Q: What does HISS give for the (11-20) surface of YCo2Zn (R3m) (6.0 Å film)?
A: The calculated electronic band gap is 0.0 eV.

Task: estimate the DFT (LDA) result for CsMnCl3 (Pm-3m).
Answer: largest on-site spin moment 4.455 μ_B

Q: What does r2SCAN+rVV10+SOC give for a P atom occupying a S lattice site (site 2 of 3) in W2S3Se (P1) (sublattice concentration 1/18) (remark: doubtful: it includes the strain energy of another functional's geometry)?
A: The substitution energy is 1.9 eV.

Q: What does DFT-r2SCAN give for the SrCa5O6(010) surface (C2/m) (10.3 Å thick film)?
A: The surface energy is 1.7 J/m^2.

Q: What does DFT-HSE06 give for Cs2PdF4 (P4/mmm)?
A: The calculated largest eigenvalue gap in the neighborhood of the Fermi level is 4.024 eV and the calculated highest occupied to lowest unoccupied eigenvalue gap is 4.024 eV.

Q: What does DFT-r2SCAN give for Ta2Mo2C3 (C2/m)?
A: The average volume per atom is 12 Å³ per atom.

Q: What does HSEsol give for palladium(IV) fluoride (PdF4) (I41md)?
A: The calculated electronic band gap is 3.0 eV.

Task: estimate the DFT-HSE06 result for the TiPo(10-10) surface (P63/mmc) (6.5 Å thick film).
Answer: calculated electronic band gap 0.0 eV

Q: What does DFT-HSE06 give for a (110) film of WNi2 (about 11 Å thick ({111} on the underlying cubic axes), with Co for the outermost Ni)?
A: The calculated electronic band gap is 0.0 eV.

Task: estimate the vdW-DF result for a 2D form of lithium hexachloroiridate(IV) (Li2IrCl6) (R-3) (1 ML).
Answer: mean density of states in a window of roughly ±0.2 eV centred on E_F 0.781 states/eV per atom

Q: What does DFT-r2SCAN give for the Nb2CuSi2(010) surface (Immm) (12.9 Å thick film)?
A: The mean density of states in a window of roughly ±0.2 eV centred on E_F is 0.545 states/eV per atom.

Task: estimate the rev-vdW-DF2 result for AlGaTe5 (Cmc21).
Answer: E_f -0.3 eV/atom

Q: What does HSE12s give for the (11-20) surface of Hf2PbC (P63/mmc) (8.3 Å film) (remark: doubtful: it includes the strain energy of another functional's geometry)?
A: The surface energy is 2.0 J/m^2.

Task: estimate the DFT-r2SCAN result for the HgPbO3(11-20) surface (R-3) (11.6 Å thick film).
Answer: mean nearest-neighbour distance 2.131 Å, film thickness (nucleus to nucleus) 11.16 Å and minimum interatomic distance 2.004 Å

Q: What does PET-OMat-S (machine-learned potential) give for a Cd atom occupying a Sc lattice site in pyrochlore scandium pyrosilicate (sublattice concentration 1/8)?
A: The substitution energy is 7.0 eV.

Task: estimate the r2SCAN+rVV10 result for LaCrCl2F4 (I4/mmm) (remark: doubtful: the cell and its end members may not have kept one structure).
Answer: ΔE_mix vs. Fm-3m LaCrF6 and Fm-3m LaCrCl6 -17.72 meV per atom

Q: What does DFT-r2SCAN give for a neutral vacancy on the Pt sublattice in PtAg5 (P4/mmm) (platinum-rich, 24 atoms/cell)?
A: The defect formation enthalpy ΔH_f is 0.8 eV.

Q: What does DFT-HSE06 give for a neutral N vacancy in MnHgC4N4S4 (P1) (28-atom cell)?
A: The calculated largest eigenvalue gap in the neighborhood of the Fermi level is 1.745 eV, the calculated highest occupied to lowest unoccupied eigenvalue gap is 1.745 eV, the total spin magnetic moment of the cell is 7 μ_B and the largest on-site spin moment is 4.475 μ_B.

Task: estimate the TPSS result for the (001) surface of Cs2MgCl4 (I4/mmm) (8.4 Å film).
Answer: EA 0.8 eV

Task: estimate the r2SCAN+D3(BJ) result for the (010) surface of NbVO5 (P21/m) (5.5 Å film).
Answer: surface energy 0.7 J/m^2

Task: estimate the sX-LDA result for YNbIr2Sb2 (Pmn21).
Answer: electron band mass 0.74 m0

Q: What does PET-OMat-S (machine-learned potential) give for TiMo2Al (F-43m)?
A: The G_VRH is 46.60 GPa, the aggregate Young's modulus Y (VRH) is 128.3 GPa, the elastic stiffness coefficient c11 is 199.2 GPa, the elastic stiffness coefficient c12 is 161.4 GPa, the elastic stiffness coefficient c44 is 83.86 GPa and the Poisson's ratio (Voigt–Reuss–Hill average) is 0.377.

Q: What does DFT-PBEsol give for a (100)-oriented film of FePt8 (thickness ≈ 8 Å, indexed as {110} in the underlying cubic cell)?
A: The work function is 5.4 eV.

Task: estimate the r2SCAN+SOC result for the NbW2Mo4(100) surface (Fmmm) (7.9 Å thick film) (remark: doubtful: it includes the strain energy of another functional's geometry).
Answer: surface energy 3.6 J/m^2

Q: What does DFT-r2SCAN give for Bi substituting for Re in Nb2WReSe8 (Pmm2) (1 in 4) (remark: doubtful)?
A: The total spin magnetic moment of the cell is 5.904 μ_B.

Task: estimate the vdW-DF2 result for the TiMoSi(001) surface (Pnma) (16.1 Å thick film).
Answer: work function 4.3 eV

Task: estimate the DFT-HSE06 result for HfFeZn4 (F-43m) (remark: doubtful: a missing or small moment may come from starting with too little spin, or none).
Answer: calculated largest eigenvalue gap in the neighborhood of the Fermi level 0.320 eV and calculated highest occupied to lowest unoccupied eigenvalue gap 0.320 eV

Task: estimate the DFT-HSE06 result for the In8Al(100) surface (I4/mmm) (15.2 Å thick film).
Answer: work function 4.0 eV

Task: estimate the DFT-r2SCAN result for InAl3B2As6 (P1).
Answer: lattice parameter a 3.861 Å, cell parameter along the b axis 6.686 Å and c 10.38 Å

Q: What does DFT-r2SCAN give for a Cd atom occupying a Ga lattice site in La2GaTe (Cmcm) (sublattice concentration 1/8)?
A: The substitution energy is 0.9 eV.

Q: What does DFT-PBEsol give for the (110) surface of NbRu3Ge2 (P4/mmm) (4.2 Å film)?
A: The surface energy is 1.9 J/m^2.

Task: estimate the HSE12s result for the Nb4VGe3(100) surface (I4/mcm) (10.0 Å thick film).
Answer: calculated electronic band gap 0.0 eV